First-principles data

## ordered HfNCl0.75Br0.25, sheet
HSE06 results
remark: doubtful
VBM depth below vacuum: 6.87 eV

## GeBi2S2Te2, sheet, +3.2% in-plane uniaxial strain perpendicular to the shortest lattice vector, other dimensions fixed
PBE results
remark: doubtful
VBM depth below vacuum: 5.63 eV

## GeBi2Te4, sheet
HSE06 results
VBM depth below vacuum: 5.43 eV

## ordered PdTe0.5Se0.5S, sheet, isotropic in-plane strain of +1%
PBE results
remark: doubtful
VBM depth below vacuum: 5.25 eV

## W2S3Se, sheet, +1.5% uniaxial strain along a shortest lattice vector
PW91 results
remark: doubtful
VBM depth below vacuum: 5.46 eV

## GeSSe, sheet
r2SCAN results
remark: doubtful
VBM depth below vacuum: 6.03 eV

## AgI, sheet
PBEsol results
VBM depth below vacuum: 5.56 eV

## BiGaTe3, sheet, on the lattice of BiSbTe3
LDA results
remark: doubtful
VBM depth below vacuum: 4.67 eV